{"formula": "Si adatom on the Rh/Si-terminated (101) surface of MnP-type RhSi", "case": "surface atoms displaced to the lowest-energy structure found in the as-cut cell", "xc": "DFT (r2SCAN)", "remark": "not checked against measurements", "hop-rate prefactor along [010] (Vineyard, harmonic approximation) [THz]": 10, "abs(ν‡), imaginary mode at the transition state, along [010] [THz]": 0.3}
{"formula": "In-Zn-O in the amorphous phase (In:Zn at. ratio 1:1)", "case": "O atom (bonded to 3 In and 1 Zn; 2.43 Å from the defect) at an O vacancy holding one H (charge +1; as H on metal; the missing O was bonded to 3 In and 1 Zn; nearest metals In at 2.0 Å, In at 2.3 Å, In at 2.5 Å, Zn at 2.6 Å and Zn at 2.6 Å)", "xc": "DFT (r2SCAN)", "remark": "not checked against measurements; a learned potential made the glass; without the cell's charged background, about 0.2 eV higher per unit of positive charge; with the core hole its sign may differ", "O 1s binding energy shift without final-state effects, relative to the O average in the defect-free film [eV]": 0.27, "initial-state ΔBE(O 1s) vs. the same atom without the defect [eV]": 0.17}
{"formula": "rearranged form of bare monoclinic HfO2(001), after replacing 5.7 O per nm² by S", "case": "1.05 nm² surface cell", "xc": "RPBE//r²SCAN+rVV10", "remark": "a rebuilt layer, which a real surface needn't reach", "vacuum-level shift ΔE_vac from the unmodified surface, with the slab-interior potential as reference [eV]": 0.88}
{"formula": "CHNH(ads) → HCN(ads) + H(ads) on the Ir(111) surface", "xc": "r²SCAN+rVV10//rev-vdW-DF2", "remark": "not checked against measurements", "reaction energy with each species adsorbed separately [eV]": 0.40}
{"formula": "gas-phase dissociative ionization e⁻ + SnMe2(tBu) → SnMe2 + tBu⁺ + 2 e⁻", "xc": "ωB97M-V//ωB97X-D3(BJ)", "remark": "not checked against measurements", "thermodynamic energy threshold E_thr at 0 K [eV]": 7.89}
{"formula": "A-La2O3", "case": "migration of the tungsten interstitial, path: the lowest for long-range travel within one plane, charge +2", "xc": "DFT (r2SCAN)", "remark": "not checked against measurements", "lowest principal component of the activation elastic dipole tensor, transition state minus the orientation average of the ground state (positive if the crystal expands) [eV]": 5.2, "intermediate principal component of the activation elastic dipole, saddle point minus orientation-averaged ground state (positive if it expands the crystal) [eV]": 14.9, "largest principal value of the saddle-point elastic dipole tensor relative to the orientationally averaged ground-state dipole tensor (positive for lattice expansion) [eV]": 31.2}
{"formula": "RuSi", "sg": "Pm-3m", "case": "self-supporting film (orientation (110), thickness 0.62 nm), thickness 3 ML, temperature 300 K, current direction [001]", "xc": "DFT (r2SCAN)", "remark": "not checked against measurements", "ballistic conductance normalised to width [G₀/nm]": 7.71, "ballistic conductance per unit cross-sectional area [×10¹⁵ S/m²]": 0.965, "(G_bal/A)/(G_bal/A)_bulk": 2.23, "conductivity relative to bulk at the same constant relaxation time": 1.26}
{"formula": "aqueous conversion of [Al(C2H5O7P2)(H2O)4] (octahedral, singlet, ligand bound by 2 phosphoryl O, protonated at alcohol O and phosphoryl O) to [Al(C2H6O7P2)(OH)(H2O)4] (octahedral, singlet, ligand bound by 1 phosphoryl O, protonated at alcohol O and phosphoryl O ×2)", "case": "balanced by liquid water; ligand, in any protonation state: 1-hydroxyethane-1,1-diphosphonate", "xc": "ωB97M-V/SMD//B3LYP-D4 with 12 explicit outer waters and a learned potential's vibrations", "remark": "not checked against measurements; unsure by about 10 kJ/mol", "standard ΔG at 25 °C [kJ mol⁻¹]": 34.0}
{"formula": "restructured a-InGaZnO4 with OH groups after adsorption of 3.4 HCl molecules per nm²", "case": "1.16 nm² surface cell", "xc": "r²SCAN+rVV10", "remark": "a rebuilt layer, which a real surface needn't reach; from a provisional projection; one patch of a glass that a learned potential made", "mean ICOHP of the intact In–O back bonds before modification, for surface In bonded to 1 Cl of the added atoms [eV]": -3.54, "avg. ICOHP (In–O back bonds, intact), after modification, surface In bound to 1 added Cl [eV]": -3.23}
{"formula": "interstitial H in amorphous In-Sn-Zn oxide (In:Sn:Zn = 3:1:2)", "case": "charge -1, with H bonded to Sn at 1.86 Å, In at 2.07 Å, and 2.49 Å from the nearest O", "xc": "DFT (r2SCAN)", "remark": "a learned potential made the glass; this method's wavenumbers just missed their lab check", "highest harmonic vibrational frequency of H [cm⁻¹]": 1377, "Bader atomic charge of H [e]": -0.42}
{"formula": "AlH3(ads) → AlH2(ads) + H(ads) on the Rh(111) surface", "xc": "harmonic transition-state theory on optB88-vdW//rev-vdW-DF2", "remark": "the same calculation in rev-vdW-DF2 missed its lab check on barriers", "log₁₀ of the forward rate constant kf (s⁻¹) at 200 °C": 13.0, "log₁₀ of the forward rate constant kf (s⁻¹) at 300 °C": 13.0, "log₁₀ of the forward rate constant kf (s⁻¹) at 400 °C": 13.1, "base-10 logarithm of the reactive sticking coefficient at 300 °C": 0.0}
{"formula": "zinc-blende GaAs", "sg": "F-43m", "case": "interstitial As, charge 0, spin 1/2, about Cs symmetry", "xc": "r²SCAN on HSE06 geometries", "sum of As atomic spin populations [electrons]": 0.85, "sum of Ga atomic spin populations [electrons]": 0.15}
{"formula": "HfSiO4", "sg": "I41/amd", "case": "interstitial F, with the pure elements as reservoirs", "xc": "r²SCAN with HSE06 band edges", "remark": "a lower state may be missing; not checked against measurements", "midgap formation energy [eV]": -0.26, "favored charge state for the Fermi level at the gap center [e]": -1}
{"formula": "two-atom system of uncharged Fe and Hg in free space", "case": "putative electronic ground state", "xc": "scalar-relativistic r²SCAN", "ε_HOMO(R = 2.4 Å) [eV]": -3.60, "ε_HOMO(R = 2.6 Å) [eV]": -3.92}
{"formula": "surface reaction Si2H6(ads) + Cl(ads) → SiH3SiH2(ads) + HCl(ads) on Cu(111)", "xc": "optB88-vdW//rev-vdW-DF2", "remark": "the same calculation in rev-vdW-DF2 missed its lab check; an adsorbate has partly split", "Ea relative to separately adsorbed reactants [eV]": 1.16}
{"formula": "CO adlayer on Si-terminated Mo5Si3(110)", "case": "surface cell area 1.01 nm²", "xc": "rev-vdW-DF2", "electron work function at a surface coverage of 1.0 nm⁻² [eV]": 5.09, "mean atoms-in-molecules (Bader) net charge per adsorbate at 1.0 per square nanometre [e]": -0.42, "electron work function at a surface coverage of 4.0 nm⁻² [eV]": 5.48, "mean atoms-in-molecules (Bader) net charge per adsorbate at 4.0 per square nanometre [e]": -0.37, "electron work function at a surface coverage of 5.0 nm⁻² [eV]": 5.59, "mean atoms-in-molecules (Bader) net charge per adsorbate at 5.0 per square nanometre [e]": -0.35}
{"formula": "CH3N(CH3)CH2CHN(CH)CH3* on Al/Co-terminated CoAl(110)", "xc": "rev-vdW-DF2", "q_Bader(ads) [e]": -0.56, "Δφ on adsorption at 0.91 nm² per adsorbate [eV]": -1.75, "top harmonic vibrational frequency of the adsorbed species [cm⁻¹]": 3032}
{"formula": "interstitial O in amorphous In-Ga-Zn oxide (In:Ga:Zn = 2:3:1)", "case": "at a site where it rests at charge 0 as a peroxide ion, with O bonded to In at 2.10 Å, In at 2.13 Å, and O bonded to Ga at 1.91 Å, In at 2.33 Å, Fermi level at the conduction band minimum, against ½O2", "xc": "hybrid DFT (HSE06)", "remark": "a learned potential made the glass; not checked against measurements, and a related check on crystals missed; a single hole may be bound too weakly; one site in one model; a lower form of another sort isn't counted", "energy required to form the defect in charge state -1 [eV]": 0.51}
{"formula": "BBrI + Br⁻ channel of DEA to gaseous BBr2I", "xc": "PBE0-D3(BJ)//ωB97X-D3(BJ)", "remark": "not checked against measurements", "thermodynamic energy threshold E_thr at 0 K [eV]": 0.90}
{"formula": "bismuth-doped ZrO2 in the polar Pca2_1 phase, Bi on 12.5% of cation sites with compensating V_O on 3.12% of O sites", "case": "relaxed lattice parameters and positions (zero stress), one Zr28Bi4O62 SQS, no configurational averaging", "xc": "DFT (r2SCAN)", "remark": "not checked against measurements", "computed Eg (counting any defect levels) [eV]": 2.95}
{"formula": "wurtzite GaN", "case": "(0001) film at 0% biaxial strain", "xc": "DFT (PBEsol)", "remark": "the same calculation in r2SCAN+rVV10 missed its lab check", "εxx^∞ (x ⊥ c)": 5.84, "high-frequency dielectric constant parallel to the c axis": 6.03}
{"formula": "α-In2Se3/α-In2Se3 bilayer (top layer fourfold side down, bottom layer fourfold side up, stacking AcBbA BcCaB)", "case": "stacking read from the bottom up, capitals denote anions, doped in a symmetric double-gate geometry, carrier temperature 300 K, ions clamped, steps taken as upper minus lower vacuum after extrapolating each to halfway between the outermost atomic planes", "xc": "rev-vdW-DF2", "remark": "the same calculation in r2SCAN+rVV10 missed its lab check", "electrostatic potential jump at a sheet electron density of 3×10¹³ cm⁻² [mV]": -19.4}
{"formula": "Al2Lu", "sg": "Fd-3m", "case": "randomly placed Lu atoms on Al sites, 5.9 per 100 lattice sites, or 9% of the Al sites", "xc": "r²SCAN on PBEsol geometries", "N(EF) [states/(eV atom)]": 0.51}
{"formula": "(101) face of α-cristobalite (SiO2) bearing 4.9 silicon–hydrogen bonds per square nanometer", "case": "reaction Si-H* + SiMe3(NMe2) → Si-NMe2* + SiHMe3 (SiMe3(NMe2) = (dimethylamino)trimethylsilane), surface cell area 1.63 nm², p = 10 Pa", "xc": "transition-state theory on ωB97M-V//r²SCAN+rVV10", "remark": "r2SCAN+rVV10 missed its lab check on sticking probabilities", "log10 of the net rate per site in s⁻¹ at 150 °C, ignoring competing reactions": -16.0, "log10 of the net rate per site in s⁻¹ at 250 °C, ignoring competing reactions": -13.5, "log10 of the net rate per site in s⁻¹ at 350 °C, ignoring competing reactions": -11.8, "log10 of the net rate per site in s⁻¹ at 450 °C, ignoring competing reactions": -10.5}